## cubic Cu6IO8Br [#225]
DFT-r2SCAN results
I quadrupolar coupling magnitude: 9.05 MHz
highest nuclear quadrupole resonance frequency of iodine: 2.72 MHz
EFG V_zz (Br): -0.21 ×10²¹ V/m²
asymmetry parameter of the electric field gradient at Br: 0.00
Br quadrupolar coupling magnitude: 1.54 MHz
highest nuclear quadrupole resonance frequency of bromine: 0.771 MHz

## TiTaMn [Imma]
DFT-r2SCAN results
minimum tantalum–manganese bond distance d_min: 2.55 Å
minimum titanium–manganese bond distance d_min: 2.85 Å